DFT results

compound	space group	system	functional	result
ZnNiGe2O6	C2/c	-	r2SCAN+U	E_hull 46 meV/atom; theoretical density 5.54 g cm⁻³
MnFe3Te4	Cm, #8	-	r2SCAN	CBM effective mass 2.60 m_e
Nb4Rh	R-3m, #166	-	r2SCAN	plasma frequency ωp 5.01 eV; r.m.s. Fermi speed 4.63 ×10⁵ m/s; electrical resistivity times electron MFP 9.82 ×10⁻¹⁶ Ω m²; minimum plasma frequency 4.90 eV; largest principal value of ωp 5.23 eV; product of resistivity and electron mean free path along the most favourable axis 9.47 ×10⁻¹⁶ Ω m²
Na5WO4N	Cmc21	-	r2SCAN	theoretical lowest direct bandgap 3.77 eV; theoretical SOC-corrected band gap 3.71 eV
HfFeB2	Pnma	-	r2SCAN	Hf magnetic moment -0.03 μB; Fe magnetic moment 1.77 μB
NiFeO3	R3, #146	-	r2SCAN+U	magnetic moment 0.40 μ_B/atom
TmRu4B4	I4_1/acd, #142	-	r2SCAN	density of electronic states at εF 0.77 per eV per atom
Y2RuPdAl4	Amm2, #38	99Ru Mössbauer resonance	r2SCAN	Ru isomer shift relative to Ru metal -0.13 mm/s; e²qQ for Ru 0.43 mm/s; electric field gradient (EFG) Vzz at ruthenium nuclei 5.61 ×10²¹ V/m²; ηQ(Ru) 0.29
Sc4Mg3Au	P4/mmm, #123	-	r2SCAN	Sc–Au nearest-neighbor distance 2.95 Å; Sc–Mg nearest-neighbor distance 3.07 Å
K3UO4	P2/c	-	r2SCAN+U	absolute value of the spin moment μS at the U site (SOC included) 0.81 μB
C28H22CuN8O6	P-1	-	r2SCAN+rVV10	G-modulus 8.9 GPa; elastic modulus 23.3 GPa; Poisson ratio 0.31; theoretical density 1.74 g cm⁻³; bulk modulus 14.0 GPa; elastic anisotropy (universal index) 8.3
PaNiAs	P-6m2, #187	-	r2SCAN	worst-axis ρ0λ 333 ×10⁻¹⁶ Ω m²